[r2SCAN + SOC] La2N2Se (C2/c): hole-band spin splitting = 0.00 meV, spin-splitting coefficient α_VB = 0.00 eV Å, conduction band spin-splitting energy = 0.00 meV, CB spin-splitting coefficient α = 0.00 eV Å
[r2SCAN+U] monoclinic MgNiP4O12 (C2/c): formation enthalpy = -2.46 eV/atom
[DFT-r2SCAN] tetragonal FeRh4Ir4 (I4/mmm): unscreened Drude plasma energy = 5.16 eV, lowest principal unscreened plasma frequency = 4.81 eV, plasmonic quality factor −ε_1/ε_2 at 633 nm = 0.77, opaque-surface solar absorptance α_sol = 21 %, visible light transmittance of a 10 nm film = 9 %, width of the hyperbolic frequency range = 0.00 eV
[DFT-r2SCAN] cubic YCuZnAl (F-43m): interband imaginary permittivity ε″ at 0.5 eV = 0.96, interband imaginary permittivity ε″ at 0.75 eV = 4.0, interband imaginary permittivity ε″ at 1 eV = 6.0, interband imaginary permittivity ε″ at 1.25 eV = 9.1, interband imaginary permittivity ε″ at 1.5 eV = 16, interband imaginary permittivity ε″ at 2 eV = 30
[DFT-r2SCAN] rutile-type osmium dioxide: Pugh's ratio B/G = 2.87, longitudinal sound velocity = 6.28 km/s, transverse sound velocity = 3.06 km/s, mean sound velocity v_m = 3.44 km/s, θ_D = 466 K, lower limit of lattice thermal conductivity = 1.4 W/m-K
[r2SCAN+U+rVV10] RbAgCoCl6 (C2): hole eff. mass (a direction) = 4.3 m0, hole eff. mass (b direction) = 4.4 m0
[DFT-r2SCAN] PtBiSb (P213): number of 5s electrons per antimony atom in filled states = 1.7, mean energy of the filled antimony 5s states measured from the Fermi level = -9.40 eV, number of 5p electrons per antimony atom in filled states = 3.3, mean energy of the filled antimony 5p states measured from the Fermi level = -3.29 eV
[DFT-r2SCAN] ScRhPtAu (Pmmm): number of 3d electrons per scandium atom in filled states = 1.8, mean energy of the filled scandium 3d states measured from the Fermi level = -2.75 eV, number of 4d electrons per rhodium atom in filled states = 8.4, mean energy of the filled rhodium 4d states measured from the Fermi level = -1.92 eV, number of 5d electrons per platinum atom in filled states = 9.0, mean energy of the filled platinum 5d states measured from the Fermi level = -3.10 eV
[DFT-r2SCAN] orthorhombic FePd4Ag (Pmmm): calculated E_g = 0.00 eV
[DFT-r2SCAN] orthorhombic BaPdSi2 (Cmcm): unscreened Drude plasma energy = 4.38 eV, lowest principal unscreened plasma frequency = 2.47 eV, lowest plasmon frequency = 11.94 eV, plasmonic quality factor −ε_1/ε_2 at 633 nm = 0.13, opaque-surface solar absorptance α_sol = 46 %, visible light transmittance of a 10 nm film = 43 %
[r2SCAN+rVV10] La6SnP2Te3 (C2/m): mean energy of the filled tellurium 5p states measured from the Fermi level = -3.52 eV
[DFT-r2SCAN] tetragonal Mg5In2Ga (I4/mmm): shortest Mg–Ga bond length = 3.04 Å, shortest Mg–Mg bond length = 3.04 Å, shortest Mg–In bond length = 3.14 Å
[DFT-r2SCAN] BaNiIrGe2 (I-4m2): σ_abs/V for a small spherical nanoparticle in water at λ = 400–700 nm = 21 μm²/μm³, σ_abs/V for a small spherical nanoparticle in water at λ = 700–1350 nm = 6.3 μm²/μm³
[DFT-r2SCAN] tetragonal CaIr4Ge2 (P4_2/mnm): principal EFG component V_zz at the Ca site = -1.48 ×10²¹ V/m², asymmetry parameter of the electric field gradient at Ca = 0.81, magnitude of e²qQ/h at the Ca site = 1.46 MHz, highest Ca NQR frequency = 0.292 MHz, principal EFG component V_zz at the Ge site = 6.98 ×10²¹ V/m², asymmetry parameter of the electric field gradient at Ge = 0.15
[DFT-r2SCAN] tetragonal SmAu2Al2 (P4/nmm): number of 5d electrons per samarium atom in filled states = 2.2, mean energy of the filled samarium 5d states measured from the Fermi level = -2.23 eV, number of 5d electrons per gold atom in filled states = 9.6, mean energy of the filled gold 5d states measured from the Fermi level = -5.54 eV, number of 3p electrons per aluminum atom in filled states = 2.4, mean energy of the filled aluminum 3p states measured from the Fermi level = -3.23 eV
[DFT-r2SCAN] orthorhombic GaTa2V2Se8 (Imm2): saturation magnetization = 0.041 T